Formula, System, Functional, Remark, Result
O vacancy with added 2 H near the interface of orthorhombic Hf0.5Zr0.5O2(100) on amorphous SiO2, located 0.3 Å inside the orthorhombic Hf0.5Zr0.5O2 layer from interface 1, HISS, one site in one model; not checked against measurements, "energy required to remove 2 H as free atoms, with the charge staying at +2 5.02 eV; energy required to remove 2 H as free atoms, with the charge staying at 0 5.11 eV; energy required to remove 2 H as free atoms, with the charge staying at -1 4.86 eV; energy required to remove 2 H as free atoms, with the charge staying at -2 5.04 eV; binding energy (positive if bound) relative to 2 free H atoms (Fermi level at the CBM of orthorhombic Hf0.5Zr0.5O2) 5.05 eV"
the reaction Ta(NH2)Cl* + H* → Ta(NH2)* + HCl* on N-terminated ε-TaN(10-11), -, RPBE//rev-vdW-DF2, "freeing the products takes more than this barrier; only an estimate, as no saddle converged; a reactant or product has no intact minimum", E_a relative to separately adsorbed reactants 3.09 eV
amorphous InGaZnO4 generated with a cooling rate of 270 K/ps, "O atom (bonded to 2 In and 1 Ga; 3.86 Å from the defect) at interstitial H (charge -1; as a hydroxyl; nearest metals Zn at 2.3 Å, In at 2.5 Å, In at 2.6 Å, In at 2.7 Å and In at 2.9 Å)", r2SCAN, "such values missed their lab check; a learned potential made the glass; metals trap two of the electrons, and in HSE06 such forms are almost never as stable as charge +1", ¹⁷O C_Q 4.89 MHz; asymmetry parameter of the nuclear quadrupole interaction 0.75
the CsCl-type RuAl(110) / 4 atomic planes of bcc W(110) / CsCl-type RuAl(110) junction, "listed from the bottom up, matched at 2:4:2 surface cells, strained by up to 3.9%, close-packed rows parallel", r2SCAN, an idealized interface, interlayer spacing (between the lower RuAl and the W) 2.22 Å; shortest distance from Al atoms in the lower RuAl to W atoms in the tungsten layer 2.78 Å; shortest distance from Ru atoms in the lower RuAl to W atoms in the tungsten layer 2.61 Å
4H-SiC, "substitutional Cl on the C site (Cl_C), 4H polytype, charge 0, spin 1/2, on the hexagonal site of C, about Cs symmetry, nucleus: Si with 4 C at 1.89 to 1.90 Å and 1 Si at 2.64 Å, 2.64 Å from the atom with the most spin", DD-PBE0 on HSE06 geometries, -, site spin magnetisation (Voronoi-cell integration) 0.056 electrons
one Cs atom on free-standing pristine monolayer 1T-ZrS2, -, RPBE on r2SCAN+rVV10 geometries, the same calculation in r2SCAN+rVV10 missed its lab check; may not be converged, transition-state energy for penetration relative to the free atom 4.20 eV
bare Ru(0001), "reaction [C4H9N]H* + Ru(EtCp)2 → [C4H9N]Ru(EtCp)* + EtCpH (Ru(EtCp)2 = bis(ethylcyclopentadienyl)ruthenium) at a full inhibitor layer of butylamine (bound by BuNH2 → C4H10N* + ½ H2; 2.5 per nm²), 1.57 nm² cell", r2SCAN+rVV10, an unconfirmed saddle, QTAIM charge of the reacting N atom at the transition state -1.06 e; QTAIM charge of the reacting H atom at the transition state 0.27 e; QTAIM charge of the reacting Ru atom at the transition state 0.81 e; QTAIM charge of the reacting C atom at the transition state -0.13 e
COS on hydroxylated monoclinic HfO2(-111) with 2.3 terminal and 2.3 bridging OH per nm², "coverage 0.76 per nm², reacted: CHSO2 (with OH from the surface, on Hf)", rev-vdW-DF2//r2SCAN+rVV10, not checked against measurements; other products may be lower, reactive adsorption energy relative to the gas-phase molecule (negative = exothermic) -0.62 eV
Ga2O3 in the amorphous state, "72 Ga atoms, sample 4, generated by quenching, no defect introduced", r2SCAN, such values missed their lab check; a learned potential made the glass, "avg. ⁷¹Ga QCC magnitude (C_Q, all sites) 16.0 MHz; site-averaged magnitude of the ⁷¹Ga NMR quadrupolar coupling C_Q (34 sites with 4 O in the first coordination shell) 16.1 MHz; site-averaged magnitude of the ⁷¹Ga NMR quadrupolar coupling C_Q (33 sites with 5 O in the first coordination shell) 16.2 MHz; site-averaged magnitude of the ⁷¹Ga NMR quadrupolar coupling C_Q (5 sites with 6 O in the first coordination shell) 15.3 MHz"
bare α-Al2O3(0001), "etch step SF4(g) → F (on 1 Al) + SF3 (near the surface, with no covalent bond to it), where the SF3 is held as a cation (SF4 breaking its S-F bond), 1.37 nm² cell", RPBE//r2SCAN+rVV10, not checked against measurements, ΔE (separated reactants → product) -0.93 eV
nitrogen-on-oxygen substitutional defect in In2O3 (amorphous), "4-fold O site, pre-defect In–O distances 2.12/2.15/2.17/2.47 Å", r2SCAN, "a learned potential made the glass; not checked against measurements, and a related check on crystals missed; a single hole may be bound too weakly; one site in one model; includes a lasting rearrangement of the glass", effective correlation energy U -0.35 eV
C2H6 adsorbed on the Co/Si termination of CoSi(100), -, RPBE//rev-vdW-DF2, the same calculation in rev-vdW-DF2 missed its lab check, adsorption energy (negative values indicate binding) 0.14 eV; energy of formation from CH4(g) and H2(g) 0.96 eV